Relaxed structures from a DFT study of these cases:
- C on O's site with added H near the interface of amorphous HfO2 on amorphous InGaZnO4
- C on O's site near the interface of amorphous HfO2 on amorphous InGaZnO4

They can include metastable forms and reference structures, such as a clean host or a free molecule. Learned potentials proposed many of the starting structures, and made any amorphous part.

A periodic cell (CGa20HHf40In20O159Zn20, charge +2, net moment 1 μB), relaxed in HSE06:
261
Lattice="11 0 0 0 11 0 0 0 26.3517" pbc="T T T"
O 7.838 1.005 0.043
In 1.812 9.323 -0.001
O 6.043 8.365 0.182
O 5.243 0.01 0.406
O 10.57 7.581 0.382
O 4.344 5.716 0.457
H 9.883 5.703 0.734
O 3.386 8.211 0.677
Ga 1.181 4.334 0.802
In 9.513 2.348 0.906
Zn 5.228 1.956 1.002
C 10.683 6.407 0.995
O 7.686 9.713 1.613
O 0.697 10.052 1.637
Zn 6.978 7.547 1.738
In 9.723 9.282 1.721
In 1.792 0.937 1.819
O 7.116 5.476 1.834
In 4.774 9.53 1.798
O 0.712 2.781 1.94
Zn 7.341 0.577 2.086
O 3.614 2.026 2.174
O 6.606 2.404 2.32
O 1.939 5.156 2.266
In 3.618 6.532 2.256
O 8.768 7.445 2.589
O 9.205 1.08 2.69
O 9.245 3.801 2.683
Ga 0.615 6.508 2.707
O 3.109 10.356 2.749
O 5.29 7.742 2.836
Zn 6.077 4.13 2.872
Ga 8.693 5.561 2.914
O 1.839 7.776 2.969
Zn 3.027 3.555 3.109
O 5.819 10.802 3.348
O 4.473 4.835 3.546
Ga 1.505 9.546 3.517
Zn 4.147 0.796 3.687
Zn 8.147 2.459 3.841
In 0.135 3.737 3.816
O 10.356 9.315 3.847
O 1.166 0.541 3.971
O 10.464 5.819 3.973
In 10.152 0.379 4.55
O 7.749 5.949 4.574
O 1.986 3.833 4.726
In 9.132 7.763 4.694
In 5.704 7.228 4.806
Ga 6.786 10.373 4.829
O 3.569 6.821 4.909
O 6.759 3.253 5.024
O 7.234 8.64 5.028
O 8.147 0.61 5.235
O 10.193 2.578 5.211
O 3.711 1.591 5.366
O 2.018 9.396 5.361
In 3.574 4.857 5.602
Ga 7.227 4.774 5.917
In 1.971 0.565 6.045
Zn 5.395 2.099 6.049
Ga 2.948 8.018 6.123
O 5.931 0.064 6.311
O 5.635 5.662 6.27
O 10.944 10.732 6.457
O 9.877 7.556 6.591
O 4.726 8.436 6.671
Zn 0.389 8.803 6.849
Ga 10.636 3.031 6.951
Ga 7.725 0.954 7.083
O 8.291 4.885 7.416
O 1.801 7.417 7.397
O 0.046 4.747 7.454
Ga 4.838 10.114 7.453
O 0.987 1.886 7.599
O 3.286 4.528 7.602
Ga 9.734 6.067 7.622
O 6.457 2.228 7.681
O 3.081 10.624 7.659
O 9.178 2.158 7.762
Zn 5.523 6.96 7.762
Zn 1.714 5.601 8.143
O 8.444 10.578 8.066
In 10.377 0.38 8.425
O 7.163 7.286 8.702
O 0.562 9.525 8.839
In 7.789 3.429 8.936
O 5.718 10.388 9.01
Zn 2.021 2.235 9.161
Ga 4.193 4.52 9.299
O 4.499 6.42 9.289
In 7.537 9.197 9.273
Ga 2.351 9.973 9.258
Zn 5.495 1.369 9.446
O 10.229 6.645 9.358
O 3.927 2.668 9.54
O 6.098 4.471 10.019
O 3.618 8.883 9.997
O 2.378 5.396 10.136
Ga 10.866 8.317 10.077
O 2.146 0.451 10.27
O 7.168 1.935 10.288
O 10.088 0.905 10.388
O 8.953 3.958 10.646
In 6.324 6.595 10.561
Ga 3.141 7.131 10.57
O 9.251 9.02 10.605
Ga 9.594 5.677 10.811
O 1.366 2.737 10.954
O 1.37 7.91 11.068
O 6.464 8.781 11.092
Ga 4.886 9.829 11.094
O 5.021 0.649 11.285
In 8.336 0.68 11.383
Zn 0.637 0.616 11.551
In 3.382 1.834 11.566
O 8.157 6.442 11.637
Zn 6.806 3.382 11.697
Ga 1.696 4.391 11.652
O 10.97 5.18 11.921
O 4.547 6.73 11.891
O 3.501 3.91 12.135
In 9.846 3.255 12.506
In 8.581 8.462 12.551
O 0.283 9.969 12.584
O 4.201 9.397 12.766
O 7.936 2.184 12.908
Ga 4.474 5.206 12.888
Ga 1.039 8.339 12.951
O 8.135 10.529 13.043
O 10.772 1.579 13.204
O 6.211 4.549 13.177
O 2.651 1.033 13.332
O 10.381 7.487 13.349
O 1.997 6.709 13.432
Zn 5.515 8.245 13.441
O 1.176 3.929 13.599
Zn 7.768 5.837 13.751
O 7.228 7.668 13.853
O 9.38 4.621 14.035
Zn 10.26 10.74 13.968
Hf 0.225 5.742 14.127
Zn 3.268 10.327 14.125
Hf 1.424 2.125 14.458
Hf 7.455 1.007 14.646
O 4.257 5.507 14.713
O 1.851 8.867 14.732
O 5.682 2.285 15.07
Hf 3.001 7.145 15.231
O 4.734 8.204 15.295
Hf 5.697 4.263 15.39
O 8.982 10.928 15.439
O 0.669 0.334 15.551
O 6.095 10.852 15.688
O 8.456 2.394 15.766
O 2.875 2.615 15.841
O 7.352 5.258 15.757
O 1.646 5.691 15.808
O 10.209 6.042 15.927
O 0.117 2.813 15.956
O 3.362 10.732 16.05
Hf 9.206 4.296 16.227
Hf 4.525 1.278 16.485
Hf 10.027 1.185 16.63
Hf 5.877 9.058 16.702
Hf 1.365 9.746 16.689
O 7.583 8.141 16.914
O 2.459 7.871 17.101
O 10.847 8.299 17.155
O 5.383 4.27 17.32
Hf 0.618 6.432 17.424
Hf 1.759 3.348 17.463
O 10.883 4.359 17.674
O 5.15 7.41 17.875
O 10.471 10.628 17.895
O 5.851 1.45 18.004
O 8.327 4.652 18.029
Hf 6.799 6.133 18.125
Hf 9.082 8.815 18.139
O 3.49 2.286 18.238
O 9.393 2.049 18.368
O 2.273 10.243 18.364
O 2.12 5.152 18.516
O 5.158 9.909 18.487
O 1.071 1.943 18.635
O 8.007 10.462 18.611
Hf 3.649 8.48 18.952
Hf 5.252 3.19 19.086
O 8.139 7.241 19.178
O 10.594 6.147 19.327
Hf 9.809 3.903 19.355
Hf 2.586 0.867 19.637
O 1.758 7.744 19.583
Hf 6.334 0.246 19.722
Hf 9.666 0.483 19.69
O 5.891 5.27 19.67
O 6.886 2.458 20.1
O 10.024 8.903 20.06
O 4.575 1.271 20.339
Hf 1.383 5.764 20.314
O 4.318 7.584 20.649
O 3.025 9.906 20.582
O 0.486 0.169 20.669
O 4.211 3.81 20.737
O 0.486 4.019 20.676
O 8.736 4.908 20.74
O 9.631 2.289 20.866
Hf 9.255 6.958 20.942
Hf 0.987 9.081 20.878
O 8.144 0.11 20.99
O 2.302 2.003 21.346
O 5.92 10.008 21.441
Hf 4.711 5.659 21.483
Hf 7.553 3.513 21.671
O 0.276 7.121 21.662
Hf 0.418 2.295 21.846
O 7.696 7.988 21.811
O 2.603 5.875 21.906
O 6.555 5.208 22.244
Hf 4.173 9.231 22.241
Hf 4.162 2.315 22.267
O 2.142 8.675 22.542
Hf 7.705 9.91 22.529
O 4.022 0.209 22.842
O 6.212 2.36 22.828
O 9.067 6.253 22.973
O 9.759 9.27 23.087
O 4.24 4.277 23.159
O 5.14 7.488 23.166
O 0.673 0.947 23.446
O 8.604 3.291 23.368
Hf 1.652 6.921 23.351
O 0.401 3.493 23.505
Hf 7.113 6.732 23.485
O 8.606 0.489 23.808
O 3.267 2.142 24.217
O 7.559 8.622 24.329
O 6.227 0.099 24.415
Hf 9.738 4.623 24.445
O 0.095 6.262 24.432
Hf 10.371 10.766 24.42
Hf 7.331 2.027 24.599
O 3.016 6.297 24.65
O 3.886 9.282 24.604
Hf 9.741 7.832 24.689
Hf 4.165 0.27 24.841
O 0.605 8.979 24.755
O 5.899 5.769 24.937
Hf 1.27 2.28 24.956
Hf 4.181 4.324 25.132
O 8.51 6.21 25.285
Hf 4.549 7.393 25.399
O 5.559 2.851 25.63
O 8.346 3.533 25.809
O 10.793 1.179 25.916
O 9.304 9.601 25.883
Hf 7.216 10.021 25.905
O 10.873 3.783 25.983
O 2.397 0.421 26.08
O 2.463 3.652 26.051
Zn 7.158 5.045 26.309

A periodic cell (CGa20HHf40In20O159Zn20, charge +1), relaxed in HSE06:
261
Lattice="11 0 0 0 11 0 0 0 26.3517" pbc="T T T"
In 1.719 9.273 0.018
O 7.824 1.001 0.053
O 6.02 8.377 0.191
Ga 1.19 5.079 0.286
O 10.605 7.703 0.336
O 4.339 5.734 0.448
O 5.228 10.997 0.403
O 3.356 8.226 0.655
H 9.99 5.819 0.827
C 10.886 6.457 0.896
Zn 5.227 1.928 1.002
In 9.627 2.366 0.964
O 7.696 9.69 1.602
Zn 6.958 7.543 1.738
In 9.723 9.214 1.717
O 0.687 10.014 1.676
In 1.78 0.883 1.845
O 7.11 5.478 1.809
In 4.744 9.521 1.806
O 0.579 2.541 1.997
Zn 7.346 0.562 2.087
O 3.6 2.005 2.141
O 1.897 5.127 2.134
In 3.582 6.514 2.262
O 6.553 2.378 2.36
O 8.748 7.416 2.583
O 9.151 1.058 2.74
O 9.194 3.78 2.68
Ga 0.61 6.5 2.699
Zn 6.037 4.137 2.765
O 5.264 7.723 2.836
O 3.11 10.342 2.793
Zn 2.925 3.607 2.889
Ga 8.694 5.542 2.903
O 1.872 7.738 3.042
O 5.816 10.784 3.351
O 4.449 4.807 3.492
Ga 1.508 9.507 3.566
Zn 4.153 0.832 3.681
In 0.133 3.677 3.722
Zn 8.112 2.448 3.837
O 10.344 9.273 3.863
O 1.172 0.45 4.039
O 10.452 5.783 3.95
In 10.141 0.357 4.547
O 1.99 3.79 4.624
O 7.736 5.91 4.566
In 9.124 7.726 4.691
In 5.695 7.168 4.794
Ga 6.774 10.332 4.832
O 3.576 6.749 4.948
O 7.214 8.593 5.028
O 6.78 3.181 5.091
O 10.205 2.557 5.192
O 8.146 0.539 5.271
O 3.714 1.568 5.393
O 1.999 9.322 5.422
In 3.569 4.746 5.539
Ga 7.236 4.735 5.916
In 1.969 0.528 6.059
Zn 5.4 2.056 6.071
Ga 2.945 7.939 6.154
O 5.924 0.016 6.327
O 5.639 5.606 6.268
O 10.926 10.708 6.477
O 9.88 7.524 6.59
O 4.715 8.394 6.694
Zn 0.394 8.778 6.834
Ga 10.639 2.999 6.922
Ga 7.724 0.915 7.088
O 8.294 4.862 7.424
O 1.797 7.376 7.446
O 0.05 4.708 7.46
Ga 4.83 10.071 7.466
O 0.989 1.864 7.603
O 3.296 4.48 7.572
Ga 9.747 6.033 7.616
O 6.451 2.171 7.719
Zn 5.531 6.909 7.747
O 3.083 10.614 7.681
O 9.179 2.133 7.756
Zn 1.727 5.548 8.122
O 8.435 10.564 8.113
In 10.376 0.359 8.428
O 7.155 7.258 8.711
O 0.56 9.503 8.846
In 7.799 3.394 8.932
O 5.704 10.344 9.033
Zn 2.024 2.208 9.16
Ga 4.201 4.487 9.27
O 4.496 6.383 9.279
In 7.533 9.164 9.286
Ga 2.345 9.947 9.264
Zn 5.505 1.34 9.448
O 10.22 6.618 9.359
O 3.928 2.644 9.546
O 6.104 4.443 10.009
O 3.611 8.851 9.998
O 2.376 5.364 10.131
Ga 10.867 8.285 10.068
O 2.154 0.426 10.282
O 7.171 1.918 10.307
O 10.092 0.891 10.394
In 6.317 6.563 10.559
Ga 3.135 7.097 10.552
O 9.255 8.991 10.613
O 8.95 3.935 10.656
Ga 9.591 5.655 10.811
O 1.369 2.712 10.959
O 1.366 7.884 11.069
O 6.465 8.752 11.108
Ga 4.886 9.807 11.079
O 5.027 0.628 11.29
In 8.343 0.662 11.39
Zn 0.641 0.609 11.553
In 3.389 1.815 11.567
Ga 1.697 4.369 11.648
O 8.154 6.417 11.642
Zn 6.811 3.369 11.696
O 10.972 5.164 11.922
O 4.542 6.707 11.882
O 3.498 3.888 12.149
In 9.849 3.246 12.516
In 8.582 8.444 12.554
O 0.292 9.967 12.594
O 4.198 9.383 12.758
O 7.942 2.172 12.92
Ga 4.472 5.189 12.889
Ga 1.043 8.333 12.947
O 8.155 10.516 13.055
O 10.781 1.575 13.213
O 6.21 4.535 13.175
O 2.665 1.031 13.343
O 10.386 7.478 13.349
O 2 6.708 13.439
Zn 5.517 8.233 13.429
O 1.183 3.926 13.604
Zn 7.768 5.822 13.741
O 7.227 7.654 13.854
O 9.388 4.617 14.04
Zn 10.259 10.738 13.971
Hf 0.233 5.737 14.13
Zn 3.281 10.32 14.125
Hf 1.435 2.123 14.465
Hf 7.465 1.018 14.66
O 4.262 5.512 14.712
O 1.856 8.871 14.731
O 5.69 2.296 15.087
Hf 3.004 7.152 15.233
O 4.738 8.212 15.288
Hf 5.699 4.273 15.403
O 8.992 10.942 15.452
O 0.676 0.346 15.557
O 7.359 5.259 15.748
O 6.099 10.865 15.689
O 8.463 2.405 15.777
O 2.884 2.624 15.847
O 1.654 5.693 15.819
O 10.217 6.052 15.927
O 0.128 2.828 15.96
O 3.372 10.737 16.05
Hf 9.211 4.31 16.236
Hf 4.528 1.288 16.497
Hf 10.038 1.203 16.642
Hf 5.878 9.07 16.697
Hf 1.371 9.757 16.69
O 7.591 8.172 16.906
O 2.465 7.887 17.098
O 10.85 8.316 17.155
O 5.388 4.293 17.331
Hf 0.621 6.448 17.433
Hf 1.763 3.371 17.466
O 10.885 4.376 17.68
O 5.156 7.43 17.871
O 10.474 10.646 17.902
O 5.853 1.474 18.011
O 8.329 4.675 18.032
Hf 6.798 6.15 18.144
Hf 9.083 8.844 18.138
O 3.493 2.31 18.246
O 9.398 2.071 18.376
O 2.267 10.27 18.363
O 2.121 5.172 18.525
O 5.163 9.933 18.477
O 1.075 1.964 18.63
O 8.009 10.49 18.612
Hf 3.655 8.508 18.951
Hf 5.25 3.213 19.106
O 8.139 7.269 19.178
O 10.595 6.171 19.33
Hf 9.813 3.927 19.37
Hf 2.59 0.894 19.65
O 1.759 7.766 19.566
Hf 6.337 0.271 19.729
Hf 9.669 0.506 19.701
O 5.889 5.299 19.679
O 6.89 2.481 20.106
O 10.02 8.939 20.055
O 4.58 1.302 20.347
Hf 1.386 5.793 20.326
O 4.317 7.611 20.635
O 3.045 9.94 20.565
O 0.497 0.194 20.667
O 0.49 4.051 20.681
O 8.732 4.93 20.742
O 4.219 3.836 20.757
O 9.642 2.311 20.876
Hf 0.991 9.115 20.851
O 8.14 0.135 20.991
Hf 9.25 6.987 20.951
O 2.308 2.037 21.353
O 5.918 10.037 21.444
Hf 4.708 5.701 21.508
Hf 7.554 3.527 21.689
O 0.274 7.164 21.652
O 7.684 8.013 21.805
Hf 0.427 2.329 21.871
O 2.598 5.93 21.919
O 6.558 5.217 22.247
Hf 4.18 9.256 22.243
Hf 4.164 2.34 22.296
O 2.144 8.731 22.503
Hf 7.708 9.938 22.543
O 4.002 0.246 22.849
O 6.21 2.388 22.846
O 9.067 6.282 22.963
O 5.126 7.453 23.122
O 9.737 9.292 23.072
O 4.228 4.313 23.163
O 8.607 3.306 23.38
Hf 1.631 7 23.353
O 0.695 1.001 23.459
O 0.402 3.528 23.511
Hf 7.121 6.747 23.48
O 8.617 0.522 23.787
O 3.306 2.182 24.293
O 7.535 8.636 24.328
O 6.228 0.119 24.419
O 0.094 6.275 24.426
Hf 10.385 10.795 24.395
Hf 9.734 4.615 24.477
O 3.94 9.275 24.536
Hf 7.35 2.031 24.63
O 2.957 6.378 24.681
Hf 9.737 7.857 24.699
O 0.63 8.991 24.67
Hf 4.143 0.258 24.856
O 5.901 5.79 24.933
Hf 1.254 2.35 25.019
Hf 4.215 4.317 25.132
O 8.512 6.224 25.282
Hf 4.548 7.404 25.396
O 5.597 2.89 25.67
O 8.374 3.526 25.83
O 9.306 9.64 25.843
O 10.777 1.189 25.888
O 2.401 3.877 25.934
Hf 7.213 10.03 25.913
O 10.902 3.798 25.98
O 2.382 0.373 26.079
Zn 7.175 5.038 26.292

A periodic cell (CGa20HHf40In20O159Zn20, charge +1), relaxed in HSE06:
261
Lattice="11 0 0 0 11 0 0 0 26.3517" pbc="T T T"
O 7.808 0.941 0.04
Zn 7.19 5.037 -0.003
Ga 1.942 5.563 0.218
O 5.975 8.314 0.219
O 10.714 7.713 0.275
O 5.25 10.949 0.385
O 3.949 5.759 0.492
H 10.496 5.684 0.585
O 3.323 8.293 0.646
C 0.211 6.492 0.766
Zn 5.263 1.867 1.048
In 9.675 2.364 0.957
O 7.708 9.629 1.613
In 9.758 9.183 1.681
O 0.71 10 1.681
In 1.807 0.861 1.83
Zn 6.985 7.545 1.765
In 4.726 9.493 1.804
O 7.059 5.45 1.869
O 0.614 2.509 2.017
Zn 7.398 0.521 2.081
O 3.63 1.973 2.155
O 1.979 5.135 2.246
O 6.601 2.32 2.374
O 8.816 7.36 2.517
Ga 0.651 6.478 2.648
In 3.615 6.497 2.556
O 9.196 1.025 2.722
O 9.215 3.763 2.671
O 3.128 10.329 2.82
Zn 2.931 3.555 2.918
Zn 6.108 4.044 2.919
Ga 8.698 5.512 2.888
O 5.304 7.722 2.889
O 1.879 7.728 3.129
O 5.838 10.752 3.344
O 4.486 4.71 3.568
Ga 1.518 9.504 3.572
Zn 4.18 0.8 3.697
In 0.174 3.684 3.7
O 10.367 9.262 3.846
Zn 8.192 2.41 3.856
O 10.477 5.785 3.902
O 1.201 0.44 4.053
In 10.175 0.341 4.537
O 7.784 5.917 4.577
O 2 3.745 4.677
In 9.205 7.689 4.66
Ga 6.822 10.331 4.813
O 3.639 6.716 4.931
In 5.788 7.192 4.855
O 6.805 3.211 5.047
O 7.309 8.605 5.016
O 10.21 2.568 5.17
O 8.175 0.564 5.255
O 3.755 1.561 5.4
O 2.028 9.318 5.436
In 3.6 4.697 5.565
Ga 7.279 4.736 5.927
In 1.998 0.527 6.06
Zn 5.447 2.05 6.054
Ga 2.977 7.921 6.123
O 5.967 0.003 6.313
O 5.686 5.608 6.291
O 10.947 10.7 6.474
O 9.931 7.503 6.578
O 4.754 8.381 6.67
Zn 0.433 8.769 6.831
Ga 10.669 2.991 6.901
Ga 7.758 0.906 7.084
O 8.335 4.853 7.43
O 1.845 7.352 7.424
Ga 4.861 10.066 7.448
O 0.086 4.693 7.46
O 1.017 1.857 7.593
O 3.335 4.47 7.591
Ga 9.792 6.023 7.614
O 9.211 2.125 7.748
O 6.49 2.174 7.7
O 3.118 10.609 7.679
Zn 5.543 6.9 7.77
Zn 1.76 5.537 8.129
O 8.463 10.551 8.103
In 10.403 0.35 8.424
O 7.169 7.257 8.722
O 0.591 9.489 8.839
In 7.832 3.383 8.934
O 5.729 10.343 9.017
Zn 2.045 2.204 9.155
Ga 4.232 4.476 9.29
O 4.513 6.376 9.297
In 7.553 9.165 9.287
Ga 2.373 9.944 9.26
Zn 5.524 1.329 9.443
O 10.245 6.616 9.358
O 3.952 2.632 9.549
O 6.126 4.438 10.014
O 3.634 8.847 10.001
O 2.386 5.366 10.135
Ga 10.887 8.284 10.07
O 2.167 0.42 10.278
O 7.19 1.909 10.304
O 10.106 0.88 10.389
In 6.333 6.566 10.572
Ga 3.147 7.097 10.563
O 9.274 8.987 10.614
O 8.972 3.933 10.653
Ga 9.607 5.655 10.808
O 1.388 2.707 10.952
O 1.383 7.89 11.078
O 6.483 8.759 11.111
Ga 4.901 9.803 11.092
O 5.043 0.622 11.287
In 8.362 0.66 11.399
Zn 0.653 0.607 11.552
In 3.403 1.808 11.568
Ga 1.707 4.364 11.647
O 8.171 6.415 11.643
Zn 6.811 3.361 11.697
O 10.984 5.165 11.922
O 4.553 6.712 11.892
O 3.516 3.888 12.135
In 9.853 3.251 12.519
In 8.596 8.447 12.558
O 0.299 9.976 12.606
O 4.207 9.387 12.768
O 7.947 2.174 12.924
Ga 4.475 5.19 12.893
Ga 1.049 8.341 12.955
O 8.182 10.519 13.069
O 10.793 1.582 13.206
O 6.211 4.533 13.174
O 2.679 1.035 13.348
O 10.395 7.479 13.348
Zn 5.52 8.232 13.444
O 2.003 6.714 13.453
O 1.204 3.932 13.597
Zn 7.769 5.82 13.73
O 7.233 7.654 13.846
O 9.396 4.622 14.038
Zn 10.261 10.754 13.98
Hf 0.239 5.737 14.132
Zn 3.29 10.323 14.138
Hf 1.442 2.13 14.464
Hf 7.477 1.034 14.68
O 4.259 5.519 14.713
O 1.857 8.879 14.737
O 5.697 2.311 15.102
Hf 2.998 7.151 15.246
O 4.729 8.217 15.294
Hf 5.697 4.286 15.412
O 9.008 10.976 15.473
O 0.68 0.363 15.569
O 7.358 5.268 15.723
O 6.102 10.881 15.695
O 8.469 2.426 15.796
O 2.89 2.642 15.842
O 1.648 5.687 15.837
O 0.136 2.859 15.945
O 10.213 6.073 15.92
O 3.379 10.741 16.064
Hf 9.195 4.339 16.236
Hf 4.521 1.307 16.502
Hf 10.055 1.24 16.674
Hf 5.849 9.096 16.707
Hf 1.35 9.759 16.685
O 7.561 8.197 16.911
O 2.443 7.896 17.101
O 10.826 8.337 17.161
O 5.393 4.335 17.345
Hf 1.747 3.402 17.447
Hf 0.596 6.465 17.442
O 10.853 4.388 17.686
O 5.124 7.453 17.883
O 10.423 10.663 17.924
O 5.827 1.5 18.023
O 8.297 4.714 18.029
Hf 9.052 8.873 18.142
Hf 6.757 6.177 18.171
O 3.472 2.35 18.252
O 9.372 2.096 18.401
O 2.223 10.27 18.366
O 1.055 1.941 18.541
O 2.087 5.198 18.535
O 5.125 9.956 18.482
O 7.961 10.509 18.628
Hf 3.622 8.527 18.958
Hf 5.226 3.242 19.117
O 8.089 7.308 19.197
O 10.552 6.192 19.329
Hf 9.763 3.966 19.378
Hf 2.551 0.917 19.629
O 1.724 7.779 19.559
Hf 6.295 0.281 19.745
Hf 9.603 0.524 19.724
O 5.851 5.334 19.705
O 6.854 2.506 20.127
O 9.966 8.975 20.065
O 4.543 1.322 20.347
Hf 1.336 5.811 20.332
O 3.016 9.97 20.553
O 0.452 0.228 20.653
O 0.46 4.052 20.651
O 4.279 7.636 20.653
O 4.18 3.858 20.76
O 8.685 4.964 20.762
Hf 0.951 9.148 20.816
O 9.585 2.342 20.9
O 8.078 0.146 21.019
Hf 9.171 7.037 20.98
O 2.268 2.048 21.335
O 5.857 10.05 21.443
Hf 4.666 5.723 21.524
O 0.214 7.201 21.636
Hf 7.54 3.53 21.718
O 7.572 8.022 21.841
Hf 0.388 2.349 21.876
O 2.547 5.968 21.933
Hf 4.132 9.264 22.243
Hf 4.129 2.335 22.273
O 6.506 5.204 22.288
O 2.091 8.775 22.469
Hf 7.626 9.962 22.591
O 3.961 0.257 22.849
O 6.178 2.396 22.869
O 8.986 6.339 22.972
O 9.653 9.283 23.075
O 4.169 4.324 23.161
O 5.038 7.396 23.166
Hf 1.536 7.06 23.327
O 8.595 3.308 23.408
O 0.647 1.031 23.461
O 0.404 3.568 23.482
Hf 7.059 6.727 23.523
O 8.618 0.544 23.774
O 3.312 2.203 24.281
O 6.246 0.037 24.36
O 0.021 6.285 24.369
O 7.489 8.603 24.363
Hf 10.368 10.789 24.385
Hf 9.746 4.59 24.527
O 3.929 9.281 24.514
Hf 7.357 2.006 24.641
O 0.605 8.998 24.598
Hf 9.684 7.847 24.685
O 2.767 6.467 24.78
Hf 4.151 0.276 24.852
Hf 1.188 2.397 25.039
Hf 4.226 4.171 25.092
O 5.794 5.745 25.059
O 8.476 6.205 25.313
Hf 4.464 7.418 25.422
O 5.55 2.749 25.664
O 9.287 9.606 25.847
O 10.803 1.095 25.922
O 8.287 3.498 25.862
O 10.81 3.672 25.925
O 2.385 3.884 25.891
Hf 7.18 9.986 25.931
O 2.418 0.365 26.078
In 1.68 9.288 26.32
